Simulation summary

LAK on r2SCAN geometries run on In-Ga-Zn oxide (amorphous, 5:1:6 metal atomic ratio), O atom (bonded to 2 In and 2 Zn; 3.05 Å from the defect) at an O vacancy holding one H (charge +1; as H on metal; the missing O was bonded to 1 In, 1 Ga and 1 Zn; nearest metals Zn at 1.8 Å, Ga at 2.0 Å, In at 2.7 Å, Zn at 3.3 Å and Zn at 3.4 Å) (remark: such values missed their lab check; a learned potential made the glass) finished: C_Q (e²qQ/h) of ¹⁷O = 2.35 MHz
r2SCAN ΔSCF on r2SCAN+rVV10 geometries run on amorphous Si2N2O with 1.7 NH2, 3.4 OH and 3.4 NH per nm², C atom (in C2H4O; bonded to 3 H and C) of reacted MeCHO (turned into C2H6NO (with NH2 from the slab, on Si)), coverage 0.85 per nm² (remark: not checked against measurements; one small patch, and a learned potential made the glass; the surface is metastable, as it has a lower form; other products may be lower) finished: core-level C 1s binding-energy shift (relative to C bonded to 3 H and C in gaseous MeCHO) = -1.33 eV, initial-state part of the C 1s shift (relative to C bonded to 3 H and C in gaseous MeCHO) = -0.28 eV, final-state (screening) part of the C 1s shift (relative to C bonded to 3 H and C in gaseous MeCHO) = -1.05 eV